{"compound": "low-cristobalite SiO₂(101) with 4.9 single silanol groups per square nanometre", "system": "reaction O-Co(C5H5)* + H2 → O-CoH* + CpH (co-reactant's ligand exchange; following O-H* + CoCp2 → O-Co(C5H5)* + CpH; the grafted Co is bonded to one O and one OH of the surface), 1.63 nm² supercell", "method": "transition-state theory on r²SCAN+rVV10", "remark": "this method missed its lab check on barriers; a spin crossing wasn't calculated; the products lie above the transition state; the reference surface isn't in its lowest form", "log10 of the rate constant in s⁻¹ from the adsorbed state at 100 °C": 3.6, "log10 of the rate constant in s⁻¹ from the adsorbed state at 200 °C": 5.5, "log10 of the rate constant in s⁻¹ from the adsorbed state at 300 °C": 6.8, "log10 of the rate constant in s⁻¹ from the adsorbed state at 400 °C": 7.7}